Calculated properties

formula, system, method, remark, result
amorphous Si₃N₄ terminated with 4.3 F atoms and 4.3 NH groups per nm², "etch step (*N)2(*NH)SiF + H2O(g) → (*N)(*NH)SiF(OH) + *NH (H2O breaking the Si-N back bond (to *N)), at the Si atom initially bonded to one F (1.59 Å) and three N (1.69, 1.80, 1.84 Å), 1.84 Å bond cleaved, 1.16 nm² surface cell", r2SCAN+rVV10, "its edge-sharing tetrahedra may be unusually reactive; one patch of a glass that a learned potential made; one site of one small amorphous model; the surface is metastable, as it has a lower form", dipole change Δμ per cell along the outward surface normal (adsorbed-product state minus starting surface) 0.00 e Å
N diffusion away from the bulk at the Al-terminated NiAl(100) surface, "N areal density 1.5 nm⁻², from the energetically preferred site 2.15–4.3 Å below the surface to that in the top 2.15 Å", BEEF-vdW + harmonic transition-state theory on rescaled rev-vdW-DF2 geometries and vibrations, "not checked against measurements; run without spin, though it may be magnetic", base-10 logarithm of the rate constant in s⁻¹ at 200 °C 9.5; base-10 logarithm of the rate constant in s⁻¹ at 300 °C 10.1; base-10 logarithm of the rate constant in s⁻¹ at 400 °C 10.6
α-cristobalite SiO₂(101) surface with 4.9 single silanol groups per nm², "band of the bend of OH bonded to Si (mixed with the Si-O stretch of OH bonded to Si; motion of the slab's own bonds; 2 modes per cell) at the reacting site before the step Mo(CO)6 → Mo(CO)5* + CO, lateral cell size 1.6 nm²", rev-vdW-DF2, not checked against measurements, per-cell infrared absorption intensity for light polarized normal to the surface 22 km/mol
the reaction Pt(MeCp)(CH3)3(g) + 9 HCOOH(g) → Pt(s) + 18 CO(g) + 17 H2(g), -, rev-vdW-DF2, "this method missed its lab check, putting depositions too far uphill", ΔE_elec of reaction 22.04 eV; reaction Gibbs energy at 200 °C with all gaseous species at partial pressures of 1 bar 1.71 eV; reaction Gibbs energy at 300 °C with all gaseous species at partial pressures of 1 bar -1.64 eV; reaction Gibbs energy at 400 °C with all gaseous species at partial pressures of 1 bar -5.02 eV